{"compound": "TaTiVWS8", "space_group": "P2/m", "method": "SOGGA11", "magnetization M [Bohr magnetons per atom]": 0.09}
{"compound": "KNaMnCl₆", "space_group": "C2", "system": "spins 120° spiral", "method": "r2SCAN", "magnetization M [Bohr magnetons per atom]": 0.00}